Simulation summary

Task: estimate the r²SCAN+rVV10 result for a neutral O monovacancy (2-fold site) in Li2CrO4 (lithium chromium oxide) (Cmcm) (28-atom cell, from the pure elements) (remark: doubtful: it includes the strain energy of another functional's geometry).
Answer: formation energy 3.19 eV

Experiment gives Se (amorphous) a shear modulus of 3.74 GPa (glass, listed for glass transition range), a Young's modulus of 10 GPa and a Poisson's ratio of 0.33.
Q: What does PET-OMat-S (machine-learned potential) give for Se (Pm-3m)?
A: The shear modulus (Hill average) is 4.16 GPa, the Young's modulus (Hill average) is 12.17 GPa, the elastic constant C11 is 63.23 GPa, the elastic constant C12 is 52.87 GPa, the elastic constant C44 is 3.58 GPa and the Poisson's ratio (Hill average) is 0.464.

Task: estimate the CHGNet 0.3.0 (machine-learned potential) result for a L11 PtCu(10-10) slab (3.9 Å film).
Answer: surface energy 1.24 J/m2

Q: What does MACE-MPA-0 (machine-learned potential) give for a Mo substitutional on Ti in Ti2HfCN2 (P-3m1) (1 in 8)?
A: The substitution energy is 2.01 eV.

Task: estimate the PBE result for a Sb substitutional on Ge (site 1 of 2) in GeSe2 (Fdd2) (8.33% Sb).
Answer: net spin moment of the cell 1 μB and largest spin moment on one atom 0.140 μB

Q: What does PBEsol give for an ordered Ta0.5Nb0.5C(11-20) slab (P-6m2) (9.1 Å film)?
A: The calculated band gap is 0.00 eV.

Q: What does PET-MAD-S 1.6+D3(BJ) (machine-learned potential) give for the Mo-Sn compound MoSn2 (P6_222)?
A: The volume is 19.0 Å³/atom.

Task: estimate the PBEsol result for the Fe-Pt-Pd compound Fe2PtPd (Pmmm).
Answer: lattice constant a 2.675 Å, lattice constant b 3.714 Å, lattice constant c 5.353 Å, density 12.90 g/cm³, mean distance to the nearest neighbour 2.649 Å and shortest distance between two atoms 2.647 Å

Q: What does PET-OMat-S+D3(BJ) (machine-learned potential) give for a neutral Sn monovacancy in NaSnSb (sodium tin antimonide) (P6_3mc) (24-atom cell, from the pure elements)?
A: The formation energy is 1.32 eV.

Q: What does r2SCAN give for Hf3ZrMn8 (P3m1) (remark: doubtful: it includes the strain energy of another functional's geometry)?
A: The energy of mixing from ZrMn2 and HfMn2 in the P63/mmc structure is 21.53 meV/atom.

Task: estimate the PBEsol result for an Al2NP(11-20) slab (P3m1) (5.2 Å film).
Answer: electron affinity 4.01 eV

Task: estimate the PBE result for the (001) surface of karrooite (MgTi2O5) (10.1 Å film).
Answer: ionization energy 6.11 eV